LDA on r2SCAN+rVV10 geometries run on a free-standing (-111) film of 6 cation layers cut from monoclinic (P21/c) ZrO2, bare, doped with 2 Al for Zr and 1 O vacancy per 44 Å² cell, dopants in the outermost cation layer (remark: not checked against measurements) finished: Al incorporation energy with corundum as the source and monoclinic ZrO2 as the sink = 0.989 eV per Al, ΔE_vac(doped) − ΔE_vac(undoped) with ΔE_vac taken as dopant-side face minus far face = 0.09 eV
HSE06 on r2SCAN geometries run on Ga-Zn-O in the amorphous phase (Ga:Zn at. ratio 2:1), O atom (neighbours Ga at 1.85 Å (which has 4 O), Ga at 1.87 Å (4 O), Zn at 1.94 Å (4 O); 5.59 Å from the defect) at an O vacancy holding one H (charge 0; as H on metal; the missing O was bonded to 2 Ga and 2 Zn; nearest metals Zn at 1.7 Å, Ga at 2.1 Å, Zn at 2.4 Å, Ga at 2.5 Å and Ga at 3.5 Å) (remark: a learned potential made the glass; this form is never the stable one in HSE06) finished: s-channel spin population in the atom's projector augmented-wave sphere = 0.012 electrons, p-electron spin moment of the atom within its PAW sphere = 0.051 electrons
r2SCAN-D4//PBE0-D3(BJ) run on gas-phase reaction Ga(tBu)3 + HF → Ga(tBu)2F + isobutane (remark: not checked against measurements; the barrier from the reactants' complex may be much higher) finished: enthalpy of activation at 298 K (one step, relative to separated reactants) = -10.7 kJ mol⁻¹
transition-state theory on rev-vdW-DF2//r2SCAN+rVV10 run on non-crystalline Si3N4 with 4.3 surface NH2 and 4.3 surface NH per square nanometer, MoCl5 adsorbed on a full inhibitor layer of butylamine (bound by BuNH2 → C4H11N*; 1.7 per nm²), less one molecule per cell,, cell footprint 1.16 nm², gas pressure set to 10 Pa (remark: not checked against measurements; a better pose may have been missed; one patch of a glass that a learned potential made; the slab has a lower form; with estimated vibrations) finished: log10 of the fractional coverage of physisorbed or chemisorbed intact molecules in equilibrium with the gas at 400 °C, not counting reactions = -2.3
transition-state theory on r2SCAN+rVV10 run on methylated amorphous SiO2 as a model for SiOCH, with 2.8 Si–CH3 nm⁻² and 1.4 OH nm⁻², reaction O-H* + AlMe2(OiPr) → O-AlMe2* + iPrOH (AlMe2(OiPr) = isopropoxodimethylaluminium), cell footprint 1.45 nm², gas pressure set to 10 Pa (remark: this method missed its lab check on sticking probabilities; an upper limit; no saddle was found; one patch of a glass that a learned potential made; the slab may have a lower form) finished: log10 of the reactive sticking probability at 250 °C = 0.0
LDA run on tetragonal (P42/nmc) phase of Hf0.5Zr0.5O2 doped with Fe on 12.5% of cation sites, with 3.12% of the O sites vacant for charge compensation, 0 GPa, Hf14Zr14Fe4O62 quasirandom supercell, single configuration (remark: the same calculation in r2SCAN+rVV10 missed its lab check; the tetragonal cell is distorted, and is tetragonal only on average; the gap is narrow, which makes responses unsure) finished: mean static dielectric constant at fixed strain = 26.9, smallest principal static relative permittivity, strain-clamped = 23.2, intermediate principal static κ at fixed strain = 28.0, highest principal component of the static clamped-strain permittivity = 29.4
PBE0-D3(BJ)//ωB97X-D3(BJ) run on gaseous Te(vinyl), name: vinyltellurium (remark: not checked against measurements) finished: vertical IE = 8.23 eV, adiabatic ionization energy (AIE) = 8.20 eV, EA_v = 1.83 eV, EA (adiabatic) = 1.89 eV, vertical electron detachment energy of the anion = 1.89 eV
ωB97M-V/SMD//B3LYP-D4 run on hydrolysis of the Si–O bond in Si(OH)3-OAl(OH)2(H2O) (aluminum silicate cluster model) by water in aqueous solution, model with 3 extra explicit waters, reacting associatively in pure water (remark: this method missed its lab check; includes the metal's uptake of water; the metal may hold too few waters; forms with a further bridge, which can be much lower, were left out) finished: electronic energy of the reactant complex relative to the isolated reactants = -80.4 kJ mol⁻¹, electronic energy of the first transition structure (Si–O formation accompanied by H transfer) measured from the reactants at infinite separation = -7.5 kJ mol⁻¹, electronic energy of intermediate 1 (adduct) referenced to the infinitely separated reactants = -15.3 kJ mol⁻¹, electronic energy of the second saddle point (2 H transferred) relative to the separated-reactant asymptote = 5.0 kJ mol⁻¹, relative electronic energy of the second intermediate (adduct, separated reactants set to zero) = -13.9 kJ mol⁻¹, electronic energy of the silicon–oxygen bond cleavage transition state (TS3) referenced to the infinitely separated reactants = -8.4 kJ mol⁻¹
r2SCAN run on a-InGaZnO4 (cooling rate 3 K/ps), O atom (bonded to 1 In and 2 Ga; 2.71 Å from the defect) at interstitial H (charge -1; as H on metal; nearest metals In at 1.8 Å, Ga at 2.1 Å, Ga at 2.6 Å, Ga at 2.8 Å and Ga at 2.8 Å) (remark: not checked against measurements; a learned potential made the glass; usually not the lowest form at this charge; includes a lasting rearrangement of the glass; without the cell's charged background, about 0.2 eV higher per unit of positive charge; with the core hole its sign may differ) finished: initial-state O 1s core-level binding energy shift relative to the O average in the defect-free film = 0.01 eV, initial-state O 1s core-level binding energy shift relative to the same atom in the defect-free structure = -0.30 eV
LAK on r2SCAN geometries run on In-Zn-O in the amorphous phase (In:Zn at. ratio 1:1), In atom (bonded to 6 O; 3.81 Å from the defect) at an O vacancy holding one H (charge +1; as H on metal; the missing O was bonded to 3 In and 1 Zn; nearest metals In at 2.0 Å, In at 2.3 Å, In at 2.5 Å, Zn at 2.6 Å and Zn at 2.6 Å) (remark: such values missed their lab check, which had only other elements; a learned potential made the glass) finished: quadrupole coupling constant C_Q of ¹¹⁵In = -94 MHz
a collision-limit estimate on ωB97M(2)//PBE0-D3(BJ) run on gas-phase reaction Ru(PhEt)(C4H6) → Ru(PhEt) + butadiene, C4H6: butadiene, PhEt: ethylbenzene (remark: not checked against measurements; far from the other functionals) finished: upper-limit estimate of log10(k_∞ / s⁻¹) at T = 200 °C = -23.0, upper-limit estimate of log10(k_∞ / s⁻¹) at T = 300 °C = -15.3, upper-limit estimate of log10(k_∞ / s⁻¹) at T = 400 °C = -9.9
RPBE//rev-vdW-DF2 run on H–O bond scission of OH* to H* + O* over Rh(111) (remark: not checked against measurements) finished: reaction energy E_rxn, non-interacting separate adsorbates = -0.30 eV
LDA run on tetragonal ZrO2 in P42/nmc with Ge at 3.12% of the cation sites and uncompensated O vacancies at 1.56% of the O sites, 0 GPa, Zr31GeO63 quasirandom supercell, single configuration (remark: the same calculation in r2SCAN+rVV10 missed its lab check) finished: E − E_Pca2_1 = -7.8 meV per formula unit
HSE06 (relaxed in HSE06) + transition-state theory with r2SCAN prefactors run on V_O defect in amorphous Ga2O3, independent structural model 5 with 180 atoms (remark: a learned potential made the glass; not checked against measurements) finished: activation energy of the defect's diffusivity at charge +2, 100 to 400 °C = 2.05 eV, log10 of the pre-exponential factor of the diffusion coefficient in cm²/s, q = +2, from 100 to 400 °C = -0.2
DD-RSH-CAM run on ZrO2 in P4_2/nmc, #137, interstitial Mo atom (Mo_i) (remark: a lower state may be missing; less sure for a partly filled d or f shell; a charge may not be stable; this method missed its lab check) finished: (3+/4+) transition level above the valence band = 3.13 eV, (3+/4+) transition level below the conduction band = 3.53 eV, (2+/3+) triple donor level above the valence band = 3.33 eV, (2+/3+) triple donor level below the conduction band = 3.34 eV
HSE06 ΔSCF on r2SCAN geometries run on diamond cubic Si, Sb at a substitutional site neighboring B at a substitutional site (SbSi–BSi), charge 0, atom: B with 3 Si at 2.07 to 2.08 Å and 1 Sb at 2.31 Å, part of the defect (remark: such values missed their lab check, which had only other elements; one k-point can split like atoms by about 0.3 eV) finished: B 1s core-level binding energy shift relative to substitutional B on the Si site in charge state -1 = 0.73 eV